Calculated properties

| Compound | Symmetry | Method | Density [g/cm^3] | Nearest-neighbor distance averaged over all atoms [Å] | Unit cell dimension a [Å] | Lattice parameter b [Å] | Length of lattice vector c [Å] | Mean bond length at the Au site for 7-fold coordination [Å] |
|---|---|---|---|---|---|---|---|---|
| In4Au5AgSb4 | P-1, No. 2 | r2SCAN | 10.02 | 2.751 | 6.863 | 6.874 | 8.235 | 2.853 |